At the PBE+D4 level, a Na2ClBr(11-20) slab [R-3m] (d_slab = 8.0 Å) shows a calculated electronic band gap of 4.0 eV.

According to GW (G0W0@PBE), TiZrCd2O6 [R3] has a calculated electronic band gap of 3.6 eV.

At the GFN1-xTB (tight binding) level, Si7Ge [Cm] shows a calculated electronic band gap of 0.3 eV.

At the DFT (PBEsol) level, Al3Pt3PdGe [P1] shows a calculated electronic band gap of 0.0 eV.

In experiments on In2Ge2O7 (C2/m), the band gap is 4.43 eV. According to PBE0@PBE, thortveitite-type indium digermanate [C2/m] has a calculated electronic band gap of 4.5 eV.

At the PBE+D3(BJ) level, a Sn5Li2(100) slab [P4/mbm] (d_slab = 15.3 Å) shows a calculated electronic band gap of 0.0 eV.

At the DFT (PBE) level, the (110) surface of Ni2ZnCu [Fm-3m] (4.0 Å film) shows a calculated electronic band gap of 0.0 eV.

At the DFT (PBEsol) level, Ta2NbVO10 [Pm] shows a calculated electronic band gap of 1.5 eV.

According to HSE06@PBE, MoWO6 [P4mm] has a calculated electronic band gap of 1.8 eV.

According to DFT (r2SCAN), a sheet of Sb2Te2S has a calculated electronic band gap of 0.7 eV.

According to HSEsol, a (0001) surface slab of tellurium (Te) (~14 Å thick) has a calculated electronic band gap of 0.0 eV.

At the r²SCAN+D3(BJ)-ATM level, titanium orthosilicate (TiSiO4) [F-43m] shows a calculated electronic band gap of 4.6 eV.